Simulation summary

Calculations on aqueous [Cu(C2H3O2)3(H2O)2]⁻ (square pyramidal, doublet, ligand bound by 3 carboxyl O; ligand, in any protonation state: acetate) with B3LYP-D4/C-PCM with no outer waters yield a distance from the most positive H to its bonded O atom of 0.969 Å, a vibrational ZPE of 528.2 kJ/mol and a co-ordination number of the copper centre of 5.

Calculations on the neutral complex [Ag(C₂H₇NO)(OH)] in water (linear, singlet, ligand bound by 1 amine N, protonated at alcohol O; ligand, in any protonation state: ethanolamine) with B3LYP-D4/C-PCM with no outer waters yield a distance from the most positive H to its bonded O atom of 0.970 Å, a vibrational ZPE of 294.1 kJ/mol and a co-ordination number of the silver centre of 2.

With B3LYP-D4/C-PCM with no outer waters, we obtain for the [Mg(C₆H₄O₂)(OH)(H₂O)₂]⁻ anion in water (trigonal bipyramidal, singlet, ligand bound by 2 phenolic O; ligand, in any protonation state: catecholate) a distance from the most positive H to its bonded O atom of 0.970 Å, a vibrational ZPE of 383.5 kJ/mol and a co-ordination number of the magnesium centre of 5.

With B3LYP-D4/C-PCM with no outer waters, we obtain for [Zr(C₆H₅O)(OH)(H₂O)₆]²⁺ dissolved in water (dodecahedral, singlet, ligand bound by 1 phenolic O; ligand, in any protonation state: phenolate) a distance from the most positive H to its bonded O atom of 0.971 Å, a vibrational ZPE of 673.1 kJ/mol and a co-ordination number of the zirconium centre of 8.

Calculations on the neutral complex [MoO(C₂H₃O₂)(OH)₂(H₂O)₂] in water (distorted octahedral, doublet, ligand bound by 1 carboxyl O; ligand, in any protonation state: acetate) with B3LYP-D4/C-PCM with no outer waters yield a distance from the most positive H to its bonded O atom of 0.973 Å, a vibrational ZPE of 341.1 kJ/mol and a co-ordination number of the molybdenum centre of 6.

Calculations on aqueous [Sc(C2H4NO2)2(H2O)3]⁺ (capped octahedral, singlet, ligand bound by 2 amine N and 2 carboxyl O; ligand, in any protonation state: glycinate) with B3LYP-D4/C-PCM with no outer waters yield a distance from the most positive H to its bonded O atom of 0.971 Å, a vibrational ZPE of 563.0 kJ/mol and a co-ordination number of the scandium centre of 7.

With B3LYP-D4/C-PCM with no outer waters, we obtain for aqueous [Ru(C2O4)(OH)(H2O)3]⁻ (octahedral, singlet, ligand bound by 2 carboxyl O; ligand, in any protonation state: oxalate) a distance from the most positive H to its bonded O atom of 0.971 Å, a vibrational ZPE of 296.7 kJ/mol and a co-ordination number of the ruthenium centre of 6.

With B3LYP-D4/C-PCM with no outer waters, we obtain for aqueous [Sr(HSO4)(H2O)7]⁺ (square antiprismatic, singlet, ligand bound by 1 sulfuryl O, protonated at sulfuryl O; ligand, in any protonation state: sulfate) a distance from the most positive H to its bonded O atom of 0.972 Å, a vibrational ZPE of 506.8 kJ/mol and a co-ordination number of the strontium centre of 8.

Calculations on [Y(C₂H₃O₂)(OH)(H₂O)₅]⁺ in aqueous solution (distorted dodecahedral, singlet, ligand bound by 2 carboxyl O; ligand, in any protonation state: acetate) with B3LYP-D4/C-PCM with no outer waters yield a distance from the most positive H to its bonded O atom of 0.971 Å, a vibrational ZPE of 476.2 kJ/mol and a co-ordination number of the yttrium centre of 8.

With B3LYP-D4/C-PCM with no outer waters, we obtain for aqueous [Ni(NH3)3(H2O)3]³⁺ (octahedral, doublet) a distance from the most positive H to its bonded O atom of 0.975 Å, a vibrational ZPE of 518.9 kJ/mol and a co-ordination number of the nickel centre of 6.

With B3LYP-D4/C-PCM with no outer waters, we obtain for the [Sc(SO₄)₂(H₂O)₄]⁻ anion in water (pentagonal bipyramidal, singlet, ligand bound by 3 sulfuryl O; ligand, in any protonation state: sulfate) a distance from the most positive H to its bonded O atom of 0.971 Å, a vibrational ZPE of 352.4 kJ/mol and a co-ordination number of the scandium centre of 7.

Calculations on the [Ag(C₂H₄NO₂)(OH)]⁻ anion in water (linear, singlet, ligand bound by 1 amine N; ligand, in any protonation state: glycinate) with B3LYP-D4/C-PCM with no outer waters yield a distance from the most positive H to its bonded O atom of 0.968 Å, a vibrational ZPE of 213.0 kJ/mol and a co-ordination number of the silver centre of 2.

With B3LYP-D4/C-PCM with no outer waters, we obtain for the neutral complex [Ru(NO₃)(OH)₃(H₂O)₂] in water (octahedral, triplet, ligand bound by 1 O; ligand, in any protonation state: nitrate) a distance from the most positive H to its bonded O atom of 0.973 Å, a vibrational ZPE of 282.3 kJ/mol and a co-ordination number of the ruthenium centre of 6.

Calculations on aqueous [Zr(C5H8NO2)(OH)3(H2O)] (distorted octahedral, singlet, ligand bound by 1 amine N and 1 carboxyl O; ligand, in any protonation state: L-prolinate) with B3LYP-D4/C-PCM with no outer waters yield a distance from the most positive H to its bonded O atom of 0.971 Å, a vibrational ZPE of 509.5 kJ/mol and a co-ordination number of the zirconium centre of 6.

With B3LYP-D4/C-PCM with no outer waters, we obtain for the [WOF(OH)₃]⁻ anion in water (distorted trigonal bipyramidal, doublet) a distance from the most positive H to its bonded O atom of 0.970 Å, a vibrational ZPE of 116.8 kJ/mol and a co-ordination number of the tungsten centre of 5.

Calculations on the [Cu(C₈H₄O₄)(H₂O)₂]⁻ anion in water (T-shaped, singlet, ligand bound by 1 carboxyl O; ligand, in any protonation state: phthalate) with B3LYP-D4/C-PCM with no outer waters yield a distance from the most positive H to its bonded O atom of 0.971 Å, a vibrational ZPE of 406.3 kJ/mol and a co-ordination number of the copper centre of 3.